Calculated properties

Crystal  Symmetry  Case  Method  Remark  Top optical phonon [cm⁻¹]
Zr2N2Te  P63/mmc  -  r²SCAN  without LO-TO splitting  599
LaBi2O4Cl  P4/mmm  -  PBEsol  without LO-TO splitting  505
Ta2WTi  Fm-3m  on the lattice of Ta2WCu  HSE06  without LO-TO splitting  239
CdZn2In2O6  R3m  +3% equibiaxial strain in (11-20)  SevenNet-0 (machine-learned potential)  without LO-TO splitting  631
Sn2O3  R-3  +1.2% equibiaxial strain in (0001)  LDA  doubtful: it relaxed to a cell whose proportions differ from the given one's by over 8%; without LO-TO splitting  602
PtAg2Cu3  P-6m2  -  EAM (force field)  without LO-TO splitting  218
Zr3S3SeTe2  Cm  -  rVV10  without LO-TO splitting  317
ZrSn3S6Te2  P3m1  -  rVV10  without LO-TO splitting  312
Al5N2P3  Imm2  lattice fixed to that of Al5N2As3  PBEsol  without LO-TO splitting  638
Rh2NiGe  P4/mmm  -  r²SCAN  without LO-TO splitting  263
YAgO2  C2/m  -  r²SCAN  without LO-TO splitting  609
Al3TaO7  C2221  -  r²SCAN  without LO-TO splitting  993
ordered BaSe0.8Te0.2  I4/m  lattice fixed to that of Sr5Se4Te  PET-OMat-S+D3(BJ) (machine-learned potential)  without LO-TO splitting  185
CsCl-type CoAl  -  -  r²SCAN  without LO-TO splitting  348
cubic CaSiO3 perovskite  Pm-3m  +2% [001] uniaxial strain  r²SCAN  without LO-TO splitting  754
CaCuGe  P4/nmm  -  HSEsol  without LO-TO splitting  222